Calculated properties

At the DFT-PBEsol level, ZrVAg (P4/nmm, no. 129) (remark: without LO-TO splitting) shows an ω_max(Γ) of 273 cm^-1.
According to DFT-PBEsol, La3Pt3Ge (P-1, no. 2) (remark: doubtful: it relaxed to a cell whose proportions differ from the given one's by over 8%; without LO-TO splitting) has an ω_max(Γ) of 228 cm^-1.
According to PET-OMat-S (machine-learned potential), TaNi4Al5 (P4/mmm) (remark: without LO-TO splitting) has an ω_max(Γ) of 347 cm^-1.
At the SevenNet-l3i5 (machine-learned potential) level, LaRuCo2 (R3m, no. 160) (remark: without LO-TO splitting) shows an ω_max(Γ) of 248 cm^-1.
According to MACE-MPA-0 (machine-learned potential), Rh4Co (R-3m, no. 166) (remark: without LO-TO splitting) has an ω_max(Γ) of 244 cm^-1.
At the PET-OMAD-S (machine-learned potential) level, Ca5Au4In (P4/mmm, no. 123) (remark: without LO-TO splitting) shows an ω_max(Γ) of 207 cm^-1.
According to SevenNet-l3i5 (machine-learned potential), Pd8AuZn2 (C2/m, no. 12) (remark: without LO-TO splitting) has an ω_max(Γ) of 190 cm^-1.
At the DFT-PBEsol level, CrPd3Au (C2/c, no. 15) (remark: not the ground state; without LO-TO splitting) shows an ω_max(Γ) of 218 cm^-1.